Relaxed structures from a DFT study of P on Si's site next to interstitial N in SiC (P63mc)

They can include metastable forms and reference structures, such as a clean host or a free molecule. Learned potentials proposed many of the starting structures, and made any amorphous part.

A periodic cell (C200NPSi199, charge +2), relaxed in HSE06:
401
Lattice="15.3642 0 0 -7.6821 13.3058 0 0 0 20.1129" pbc="T T T"
Si 0 -0.001 -0.002
Si 3.072 0 0
Si 6.145 0.002 0.001
Si 9.218 0.002 0.001
Si 12.291 0 -0.001
Si 4.61 2.663 0
Si 7.682 2.662 0.003
Si 10.754 2.663 -0.001
Si 6.146 5.324 0
Si 9.219 5.324 -0.001
Si 7.683 7.984 0
Si -6.146 10.644 0.001
Si 6.146 10.644 0
C 0 0.001 1.885
C 3.071 0.004 1.887
C 6.145 0.006 1.888
C 9.219 0.006 1.888
C 12.293 0.003 1.886
C -1.536 2.664 1.882
C 1.536 2.665 1.881
C 4.609 2.666 1.887
C 7.682 2.665 1.89
C 10.755 2.666 1.886
C -3.074 5.327 1.88
C 0 5.331 1.878
C 3.075 5.328 1.88
C 6.146 5.326 1.886
C 9.219 5.326 1.886
C -4.609 7.987 1.885
C -1.541 7.993 1.874
C 1.541 7.994 1.873
C 4.61 7.988 1.884
C 7.683 7.986 1.886
C -6.146 10.648 1.888
C 6.146 10.648 1.887
C -3.075 10.651 1.884
C 0 10.652 1.881
C 3.075 10.651 1.883
Si 0.001 1.775 2.502
Si 3.074 1.779 2.508
Si 6.145 1.78 2.515
Si 9.219 1.78 2.515
Si 12.29 1.777 2.505
Si -1.538 4.442 2.496
Si 1.54 4.442 2.496
Si 4.61 4.44 2.51
Si 7.682 4.44 2.513
Si 10.755 4.44 2.511
Si -3.073 7.102 2.507
Si 0 7.117 2.485
Si 3.073 7.103 2.506
Si 6.146 7.1 2.512
Si 9.219 7.1 2.512
Si -4.609 9.761 2.512
Si -1.538 9.768 2.505
Si 1.537 9.768 2.504
Si 4.609 9.761 2.511
Si 7.682 9.76 2.513
Si -6.146 12.421 2.513
Si -3.074 12.424 2.512
Si -0.001 12.426 2.511
Si 3.073 12.424 2.511
Si 6.146 12.421 2.511
C 0.001 1.776 4.399
C 3.073 1.781 4.405
C 6.144 1.784 4.411
C 9.221 1.784 4.412
C 12.29 1.779 4.402
C -1.534 4.445 4.391
C 1.537 4.446 4.39
C 4.608 4.442 4.406
C 7.683 4.442 4.408
C 10.758 4.441 4.408
C -3.07 7.102 4.406
C 0 7.138 4.367
C 3.071 7.105 4.402
C 6.145 7.102 4.406
C 9.22 7.101 4.406
C -4.609 9.763 4.407
C -1.539 9.776 4.397
C 1.538 9.777 4.396
C 4.609 9.764 4.405
C 7.682 9.761 4.407
C -6.148 12.424 4.411
C -3.076 12.43 4.406
C -0.001 12.432 4.405
C 3.074 12.43 4.406
C 6.146 12.423 4.409
Si 0.003 5.374 4.945
Si -0.002 0.002 5.022
Si 3.071 0.007 5.023
Si 6.144 0.01 5.024
Si 9.218 0.009 5.024
Si 12.292 0.005 5.02
Si -1.538 2.664 4.987
Si 1.539 2.668 4.998
Si 4.607 2.671 5.028
Si 7.682 2.67 5.027
Si 10.757 2.669 5.026
Si -3.071 5.327 5.019
Si 3.074 5.331 5.017
Si 6.146 5.329 5.024
Si 9.219 5.328 5.024
Si -4.609 7.988 5.023
Si -1.538 8.007 5.007
Si 1.539 8.008 5.006
Si 4.61 7.989 5.022
Si 7.682 7.986 5.024
Si -6.146 10.646 5.025
Si 6.146 10.646 5.023
Si -3.075 10.657 5.02
Si -0.001 10.659 5.018
Si 3.074 10.656 5.019
C 0.004 5.427 6.811
C 3.066 0.013 6.914
C 6.142 0.012 6.914
C 9.219 0.011 6.914
C 12.295 0.011 6.919
C 15.36 0.003 6.928
C -1.52 2.671 6.897
C 1.516 2.68 6.909
C 4.596 2.672 6.923
C 7.683 2.669 6.918
C 10.77 2.669 6.928
C -3.063 5.321 6.925
C 3.07 5.329 6.914
C 6.146 5.326 6.914
C 9.223 5.325 6.915
C -4.606 7.985 6.914
C -1.539 8.018 6.896
C 1.541 8.02 6.894
C 4.609 7.988 6.911
C 7.683 7.984 6.913
C -6.146 10.647 6.916
C 6.145 10.646 6.914
C -3.077 10.661 6.909
C -0.001 10.664 6.907
C 3.075 10.662 6.908
Si -0.007 3.667 7.301
Si 1.531 0.891 7.536
Si 4.606 0.895 7.541
Si 7.679 0.894 7.541
Si 10.751 0.889 7.541
Si 13.828 0.893 7.52
Si 12.317 3.544 7.532
Si 3.056 3.557 7.546
Si 6.142 3.555 7.541
Si 9.222 3.554 7.54
Si 4.612 6.215 7.539
Si 7.684 6.211 7.54
Si 10.757 6.211 7.539
Si -1.543 6.257 7.506
Si 1.554 6.258 7.503
Si -3.078 8.891 7.532
Si 0.001 8.896 7.53
Si 3.08 8.891 7.531
Si 6.147 8.868 7.539
Si 9.219 8.868 7.539
Si -4.612 11.538 7.538
Si -1.539 11.545 7.538
Si 1.536 11.543 7.538
Si 4.611 11.533 7.536
Si 7.681 11.523 7.54
N -0.065 4.096 9.013
C 1.546 0.816 9.439
C 4.604 0.888 9.438
C 7.679 0.89 9.436
C 10.749 0.878 9.439
C 6.141 3.548 9.437
C 9.234 3.546 9.436
C 4.606 6.201 9.433
C 7.688 6.201 9.434
C 10.775 6.184 9.433
C -1.557 6.292 9.411
C 1.578 6.295 9.405
C -3.084 8.89 9.427
C 0.002 8.896 9.427
C 3.09 8.893 9.426
C 6.148 8.858 9.433
C 9.222 8.856 9.433
C -4.609 11.516 9.433
C -1.54 11.54 9.433
C 1.538 11.538 9.433
C 4.609 11.515 9.432
C 7.674 11.511 9.436
C 13.788 0.843 9.466
C 3.027 3.536 9.454
C 12.372 3.487 9.475
C -0.056 3.062 9.787
Si 0.019 5.578 10.01
Si 6.145 0.003 10.06
Si 10.734 2.635 10.076
Si 4.614 2.657 10.066
Si 7.681 2.659 10.06
Si -3.041 5.334 10.066
Si 3.066 5.331 10.059
Si 6.147 5.321 10.058
Si 9.224 5.319 10.06
Si -4.602 7.977 10.054
Si -1.55 8.048 10.053
Si 1.558 8.047 10.051
Si 4.61 7.98 10.055
Si 7.684 7.974 10.057
Si -3.072 10.649 10.057
Si 3.069 10.647 10.058
Si 6.141 10.622 10.061
Si 9.223 10.626 10.059
Si -0.002 10.662 10.056
Si 4.552 13.246 10.077
Si -4.58 13.263 10.066
Si 1.521 13.302 10.062
Si 7.693 13.252 10.082
Si 1.674 2.491 10.201
P 13.67 2.462 10.178
C 7.682 2.659 11.943
C -3.068 5.314 11.936
C 0.006 5.289 11.87
C 3.071 5.318 11.938
C 6.146 5.318 11.942
C 9.221 5.317 11.942
C -1.535 7.984 11.936
C 1.538 7.984 11.935
C 4.608 7.977 11.939
C 7.683 7.975 11.942
C 10.758 7.974 11.938
C -3.071 10.638 11.943
C -0.001 10.645 11.942
C 3.069 10.637 11.943
C 6.143 10.632 11.944
C 9.22 10.633 11.943
C -1.537 13.303 11.946
C 1.532 13.301 11.946
C 1.567 2.618 12.033
C 13.794 2.604 11.953
C 4.611 2.655 11.951
C 10.749 2.651 11.952
C -4.603 13.291 11.952
C 4.597 13.284 11.954
C 7.681 13.282 11.953
Si 0.016 1.724 12.611
Si 3.114 1.742 12.628
Si 12.235 1.73 12.619
Si 6.151 1.769 12.58
Si 9.204 1.766 12.583
Si -1.542 4.438 12.554
Si 1.553 4.427 12.573
Si 4.614 4.432 12.577
Si 7.681 4.433 12.576
Si 10.749 4.431 12.578
Si -3.071 7.099 12.572
Si 0.002 7.099 12.559
Si 3.074 7.095 12.572
Si 6.146 7.091 12.574
Si 9.219 7.091 12.574
Si -4.605 9.749 12.574
Si 4.605 9.747 12.576
Si 7.683 9.746 12.576
Si -1.534 9.758 12.577
Si 1.532 9.757 12.577
Si -6.134 12.396 12.586
Si -3.064 12.406 12.582
Si -0.004 12.415 12.579
Si 3.055 12.4 12.586
Si 6.137 12.394 12.587
C -1.531 4.418 14.438
C 0 7.081 14.445
C -0.007 1.761 14.476
C 3.085 1.76 14.496
C 6.148 1.77 14.468
C 9.216 1.769 14.468
C 12.285 1.762 14.481
C 1.535 4.429 14.456
C 4.609 4.43 14.465
C 7.683 4.431 14.464
C 10.756 4.429 14.462
C -3.071 7.089 14.457
C 3.072 7.091 14.459
C 6.145 7.092 14.463
C 9.22 7.091 14.462
C -4.607 9.751 14.463
C -1.535 9.752 14.463
C 1.534 9.752 14.463
C 4.607 9.752 14.464
C 7.682 9.752 14.464
C -6.144 12.411 14.471
C -3.07 12.411 14.469
C -0.001 12.415 14.466
C 3.068 12.411 14.47
C 6.143 12.41 14.47
Si 1.541 2.654 15.093
Si 4.619 2.659 15.102
Si 7.681 2.659 15.093
Si 10.746 2.659 15.098
Si 13.824 2.652 15.095
Si 0.002 5.313 15.082
Si 3.075 5.32 15.086
Si 6.147 5.32 15.089
Si 9.217 5.32 15.088
Si 12.292 5.316 15.08
Si -1.536 7.977 15.081
Si 1.537 7.977 15.081
Si 4.61 7.978 15.087
Si 7.682 7.978 15.088
Si 10.755 7.978 15.086
Si -3.071 10.637 15.09
Si -0.001 10.641 15.09
Si 3.07 10.636 15.091
Si 6.144 10.633 15.091
Si 9.22 10.634 15.091
Si -4.604 13.291 15.105
Si -1.535 13.302 15.093
Si 1.532 13.301 15.094
Si 4.605 13.289 15.101
Si 7.681 13.288 15.099
C 1.536 2.658 16.971
C 4.612 2.66 16.98
C 7.682 2.66 16.975
C 10.753 2.659 16.975
C 13.826 2.659 16.971
C -3.07 5.317 16.962
C -0.002 5.317 16.962
C 3.072 5.319 16.967
C 6.146 5.32 16.971
C 9.219 5.319 16.97
C -4.608 7.98 16.968
C -1.535 7.979 16.964
C 1.534 7.979 16.964
C 4.609 7.98 16.969
C 7.683 7.98 16.971
C -3.072 10.641 16.972
C 0 10.643 16.971
C 3.072 10.641 16.972
C 6.145 10.64 16.973
C 9.219 10.64 16.973
C -4.608 13.299 16.981
C -1.536 13.304 16.975
C 1.535 13.304 16.975
C 4.608 13.301 16.977
C 7.682 13.301 16.976
Si 1.537 0.882 17.604
Si 4.611 0.885 17.607
Si 7.681 0.886 17.605
Si 10.753 0.884 17.605
Si 13.827 0.882 17.603
Si 0 3.546 17.599
Si 3.074 3.547 17.602
Si 6.148 3.548 17.606
Si 9.217 3.548 17.605
Si 12.29 3.547 17.601
Si -1.536 6.208 17.595
Si 1.536 6.207 17.595
Si 4.61 6.207 17.599
Si 7.683 6.207 17.601
Si 10.756 6.207 17.597
Si -3.073 8.868 17.597
Si 0 8.869 17.596
Si 3.073 8.867 17.597
Si 6.146 8.866 17.601
Si 9.219 8.866 17.601
Si -4.609 11.526 17.606
Si -1.537 11.53 17.602
Si 1.536 11.53 17.602
Si 4.609 11.526 17.604
Si 7.682 11.525 17.604
C 1.536 0.887 19.492
C 4.609 0.888 19.495
C 7.682 0.889 19.495
C 10.755 0.888 19.494
C 13.828 0.887 19.491
C 0 3.549 19.488
C 3.073 3.549 19.49
C 6.147 3.55 19.495
C 9.218 3.549 19.494
C 12.291 3.549 19.49
C -1.537 6.211 19.485
C 1.536 6.211 19.484
C 4.61 6.21 19.489
C 7.683 6.21 19.492
C 10.755 6.21 19.487
C -3.074 8.872 19.486
C 0 8.872 19.486
C 3.074 8.872 19.486
C 6.146 8.87 19.491
C 9.219 8.87 19.492
C -4.61 11.531 19.494
C -1.537 11.534 19.492
C 1.537 11.534 19.492
C 4.61 11.532 19.492
C 7.682 11.531 19.493
Si -1.537 2.662 20.108
Si 1.537 2.662 20.108
Si -3.074 5.325 20.107
Si 0 5.326 20.104
Si 3.074 5.325 20.107
Si -4.609 7.984 20.11
Si -1.539 7.987 20.103
Si 1.538 7.987 20.102
Si 4.61 7.985 20.11
Si -3.074 10.646 20.111
Si 0 10.647 20.109
Si 3.073 10.646 20.11

A periodic cell (C200NPSi199, charge +1, net moment 1 μB), relaxed in HSE06:
401
Lattice="15.3642 0 0 -7.6821 13.3058 0 0 0 20.1129" pbc="T T T"
Si 0 0 0
Si 3.072 0.001 0.001
Si 6.145 0.002 0.002
Si 9.219 0.002 0.002
Si 12.292 0.001 0.001
Si 4.609 2.663 0
Si 7.682 2.663 0.004
Si 10.755 2.663 0.001
Si 6.146 5.324 0
Si 9.219 5.324 0
Si 7.683 7.984 0
Si -6.146 10.644 0.002
Si 6.146 10.644 0.001
C 0 0.003 1.886
C 3.071 0.005 1.887
C 6.145 0.007 1.888
C 9.22 0.007 1.888
C 12.294 0.005 1.887
C -1.535 2.666 1.882
C 1.537 2.666 1.881
C 4.609 2.667 1.886
C 7.683 2.666 1.89
C 10.757 2.667 1.887
C -3.074 5.329 1.88
C 0.001 5.333 1.876
C 3.075 5.329 1.878
C 6.146 5.327 1.886
C 9.22 5.327 1.887
C -4.609 7.988 1.884
C -1.542 7.995 1.87
C 1.543 7.996 1.869
C 4.611 7.989 1.883
C 7.683 7.987 1.886
C -6.146 10.649 1.888
C 6.147 10.649 1.888
C -3.075 10.652 1.883
C 0 10.654 1.88
C 3.076 10.653 1.883
Si 0.002 1.778 2.507
Si 3.074 1.78 2.511
Si 6.145 1.781 2.517
Si 9.221 1.782 2.517
Si 12.292 1.78 2.51
Si -1.537 4.443 2.499
Si 1.54 4.443 2.499
Si 4.609 4.441 2.512
Si 7.683 4.441 2.515
Si 10.757 4.441 2.513
Si -3.072 7.103 2.508
Si 0.001 7.121 2.482
Si 3.073 7.104 2.506
Si 6.146 7.101 2.513
Si 9.22 7.101 2.513
Si -4.609 9.763 2.513
Si -1.537 9.769 2.505
Si 1.538 9.77 2.504
Si 4.61 9.763 2.512
Si 7.683 9.761 2.515
Si -6.146 12.423 2.516
Si -3.074 12.426 2.513
Si 0 12.427 2.512
Si 3.075 12.426 2.514
Si 6.147 12.423 2.515
C 0.002 1.779 4.401
C 3.073 1.783 4.405
C 6.145 1.786 4.411
C 9.224 1.787 4.413
C 12.294 1.783 4.405
C -1.532 4.449 4.39
C 1.537 4.448 4.389
C 4.608 4.444 4.406
C 7.684 4.443 4.408
C 10.76 4.443 4.409
C -3.069 7.105 4.405
C 0.001 7.146 4.357
C 3.071 7.107 4.401
C 6.146 7.103 4.406
C 9.221 7.102 4.407
C -4.608 9.765 4.407
C -1.538 9.78 4.395
C 1.54 9.781 4.395
C 4.61 9.765 4.405
C 7.683 9.762 4.408
C -6.147 12.426 4.413
C -3.075 12.432 4.405
C 0.001 12.435 4.405
C 3.077 12.433 4.408
C 6.147 12.425 4.412
Si 0.003 5.384 4.946
Si -0.001 0.007 5.031
Si 3.072 0.01 5.028
Si 6.145 0.012 5.026
Si 9.221 0.012 5.027
Si 12.296 0.01 5.028
Si -1.533 2.67 5.003
Si 1.539 2.67 5.01
Si 4.607 2.672 5.031
Si 7.683 2.671 5.03
Si 10.762 2.672 5.032
Si -3.067 5.329 5.023
Si 3.072 5.332 5.02
Si 6.146 5.329 5.026
Si 9.22 5.329 5.026
Si -4.607 7.99 5.025
Si -1.535 8.01 5.007
Si 1.538 8.011 5.006
Si 4.609 7.991 5.024
Si 7.683 7.988 5.026
Si -6.145 10.649 5.028
Si 6.146 10.648 5.027
Si -3.074 10.659 5.022
Si 0.001 10.662 5.019
Si 3.076 10.659 5.021
C 0.005 5.444 6.79
C -0.003 0.006 6.934
C 3.067 0.013 6.915
C 6.144 0.014 6.914
C 9.222 0.014 6.915
C 12.301 0.016 6.924
C -1.51 2.68 6.904
C 1.52 2.679 6.91
C 4.598 2.673 6.923
C 7.685 2.67 6.919
C 10.775 2.672 6.931
C -3.062 5.325 6.924
C 3.069 5.331 6.913
C 6.145 5.327 6.914
C 9.224 5.326 6.915
C -4.606 7.987 6.914
C -1.54 8.024 6.893
C 1.543 8.026 6.892
C 4.609 7.989 6.912
C 7.683 7.984 6.914
C -6.146 10.647 6.917
C 6.146 10.647 6.916
C -3.075 10.663 6.908
C 0 10.668 6.906
C 3.077 10.665 6.908
Si 0.007 3.692 7.344
Si 4.605 0.895 7.544
Si 7.681 0.896 7.543
Si 10.757 0.892 7.546
Si 13.835 0.906 7.541
Si 12.329 3.547 7.541
Si 6.142 3.554 7.544
Si 9.226 3.554 7.543
Si 4.608 6.214 7.54
Si 7.683 6.21 7.542
Si 10.76 6.211 7.54
Si -1.537 6.26 7.508
Si 1.547 6.261 7.504
Si -3.076 8.893 7.534
Si 0.001 8.899 7.53
Si 3.08 8.893 7.533
Si 6.147 8.869 7.541
Si 9.219 8.869 7.541
Si -4.61 11.539 7.542
Si -1.538 11.546 7.539
Si 1.538 11.545 7.539
Si 4.613 11.538 7.54
Si 7.681 11.527 7.544
Si 1.533 0.895 7.551
Si 3.051 3.556 7.551
N -0.034 4.144 8.985
C 1.571 0.783 9.446
C 4.607 0.883 9.44
C 7.68 0.89 9.437
C 10.75 0.878 9.443
C 6.139 3.545 9.438
C 9.236 3.544 9.439
C 4.602 6.198 9.432
C 7.685 6.199 9.435
C 10.773 6.184 9.433
C -1.569 6.314 9.409
C 1.575 6.309 9.404
C -3.086 8.894 9.427
C 0.001 8.9 9.427
C 3.089 8.896 9.426
C 6.146 8.855 9.434
C 9.22 8.853 9.434
C -4.602 11.504 9.435
C -1.539 11.541 9.434
C 1.538 11.54 9.434
C 4.607 11.511 9.435
C 7.674 11.506 9.438
C 13.777 0.835 9.481
C 3.02 3.528 9.454
C 12.378 3.489 9.48
C -0.058 3.028 9.754
Si 0.005 5.55 9.974
Si 1.556 8.044 10.048
Si 6.146 0.003 10.06
Si 10.748 2.638 10.077
Si 4.602 2.655 10.064
Si 7.682 2.659 10.059
Si -3.035 5.335 10.06
Si 3.051 5.326 10.051
Si 6.142 5.319 10.057
Si 9.224 5.318 10.059
Si -4.602 7.975 10.053
Si -1.554 8.049 10.051
Si 4.606 7.977 10.053
Si 7.683 7.971 10.056
Si -3.071 10.646 10.058
Si 3.07 10.646 10.058
Si 6.14 10.621 10.061
Si 9.224 10.625 10.058
Si -0.001 10.662 10.055
Si 4.559 13.246 10.081
Si -4.578 13.251 10.068
Si 1.525 13.304 10.062
Si 7.696 13.255 10.077
Si 1.627 2.479 10.173
P 13.719 2.478 10.175
C 7.68 2.657 11.944
C -3.068 5.312 11.935
C 0.001 5.287 11.858
C 3.067 5.314 11.934
C 6.143 5.315 11.942
C 9.22 5.315 11.943
C -1.536 7.984 11.936
C 1.535 7.983 11.934
C 4.606 7.974 11.939
C 7.682 7.973 11.942
C 10.758 7.972 11.938
C -3.069 10.635 11.945
C -0.001 10.644 11.943
C 3.067 10.634 11.945
C 6.142 10.629 11.945
C 9.22 10.63 11.944
C -1.537 13.301 11.947
C 1.532 13.3 11.948
C 1.57 2.607 12.021
C 10.748 2.648 11.954
C 13.778 2.59 11.963
C 4.609 2.651 11.951
C -4.598 13.284 11.956
C 4.592 13.278 11.96
C 7.681 13.279 11.954
Si -1.539 4.425 12.543
Si 0 7.087 12.549
Si 0.013 1.728 12.603
Si 3.106 1.74 12.621
Si 12.239 1.727 12.621
Si 6.148 1.768 12.578
Si 9.205 1.765 12.581
Si 1.543 4.414 12.554
Si 4.608 4.428 12.572
Si 7.68 4.431 12.574
Si 10.752 4.428 12.574
Si -3.069 7.094 12.568
Si 3.069 7.09 12.567
Si 6.144 7.089 12.572
Si 9.219 7.089 12.572
Si -4.605 9.747 12.573
Si 4.603 9.745 12.574
Si 7.682 9.744 12.575
Si -1.533 9.755 12.576
Si 1.53 9.752 12.575
Si -6.135 12.396 12.584
Si -3.064 12.403 12.583
Si -0.004 12.414 12.578
Si 3.055 12.397 12.587
Si 6.137 12.394 12.585
C -1.532 4.415 14.435
C 1.532 4.425 14.448
C -0.001 7.078 14.442
C -0.008 1.758 14.475
C 3.086 1.756 14.494
C 6.147 1.768 14.468
C 9.215 1.768 14.469
C 12.28 1.758 14.487
C 4.607 4.427 14.463
C 7.682 4.43 14.464
C 10.755 4.427 14.462
C -3.071 7.087 14.457
C 3.071 7.088 14.457
C 6.144 7.09 14.462
C 9.219 7.09 14.462
C -4.607 9.749 14.463
C -1.535 9.75 14.464
C 1.533 9.749 14.464
C 4.606 9.749 14.464
C 7.682 9.75 14.465
C -6.144 12.409 14.471
C -3.069 12.408 14.471
C -0.002 12.413 14.468
C 3.066 12.408 14.473
C 6.141 12.407 14.471
Si 13.823 2.649 15.091
Si 1.54 2.651 15.086
Si 4.616 2.656 15.099
Si 7.68 2.657 15.091
Si 10.745 2.656 15.098
Si 0.001 5.309 15.074
Si 3.071 5.315 15.079
Si 6.144 5.317 15.086
Si 9.217 5.317 15.086
Si 12.293 5.313 15.076
Si -1.535 7.974 15.077
Si 1.534 7.973 15.077
Si 4.608 7.975 15.084
Si 7.681 7.976 15.086
Si 10.755 7.976 15.084
Si -3.071 10.635 15.089
Si -0.001 10.639 15.089
Si 3.069 10.633 15.09
Si 6.144 10.632 15.09
Si 9.219 10.633 15.09
Si -4.604 13.29 15.102
Si -1.536 13.3 15.092
Si 1.532 13.299 15.094
Si 4.603 13.287 15.101
Si 7.68 13.288 15.096
C 1.536 2.656 16.969
C 4.612 2.659 16.979
C 7.682 2.659 16.975
C 10.752 2.658 16.977
C 13.826 2.657 16.97
C -3.07 5.316 16.961
C -0.002 5.316 16.959
C 3.071 5.317 16.964
C 6.145 5.318 16.97
C 9.219 5.318 16.97
C -1.535 7.978 16.962
C 1.534 7.978 16.962
C 4.608 7.978 16.968
C 7.682 7.979 16.97
C 10.756 7.978 16.967
C -3.073 10.64 16.972
C 0 10.642 16.971
C 3.072 10.64 16.972
C 6.145 10.639 16.973
C 9.219 10.638 16.973
C -4.609 13.298 16.981
C -1.536 13.304 16.975
C 1.535 13.303 16.976
C 4.607 13.299 16.979
C 7.681 13.299 16.976
Si 1.537 0.882 17.602
Si 4.61 0.884 17.606
Si 7.681 0.886 17.605
Si 10.753 0.884 17.606
Si 13.827 0.882 17.603
Si 0 3.545 17.597
Si 3.073 3.545 17.599
Si 6.147 3.547 17.605
Si 9.216 3.547 17.605
Si 12.29 3.546 17.6
Si -1.536 6.206 17.592
Si 1.535 6.205 17.592
Si 4.608 6.206 17.597
Si 7.682 6.206 17.6
Si 10.756 6.205 17.595
Si -3.073 8.866 17.595
Si 0 8.868 17.594
Si 3.072 8.866 17.596
Si 6.145 8.865 17.6
Si 9.219 8.865 17.6
Si -4.609 11.525 17.605
Si -1.537 11.529 17.602
Si 1.536 11.529 17.602
Si 4.609 11.525 17.605
Si 7.682 11.524 17.604
C 1.536 0.887 19.492
C 4.609 0.888 19.495
C 7.682 0.889 19.495
C 10.756 0.888 19.495
C 13.828 0.887 19.492
C 0 3.549 19.487
C 3.073 3.549 19.489
C 6.147 3.549 19.495
C 9.218 3.549 19.495
C 12.291 3.549 19.49
C -1.537 6.211 19.483
C 1.537 6.211 19.482
C 4.61 6.21 19.488
C 7.683 6.21 19.491
C 10.755 6.21 19.487
C -3.075 8.872 19.485
C 0 8.873 19.484
C 3.075 8.872 19.485
C 6.146 8.87 19.491
C 9.219 8.87 19.492
C -4.611 11.531 19.494
C -1.537 11.534 19.491
C 1.537 11.534 19.492
C 4.611 11.532 19.493
C 7.682 11.531 19.493
Si -1.536 2.662 20.109
Si 1.537 2.662 20.108
Si -3.073 5.325 20.107
Si 0 5.326 20.103
Si 3.073 5.325 20.106
Si -4.609 7.984 20.11
Si -1.539 7.988 20.101
Si 1.539 7.988 20.101
Si 4.61 7.985 20.109
Si -3.074 10.646 20.111
Si 0 10.647 20.108
Si 3.074 10.646 20.111
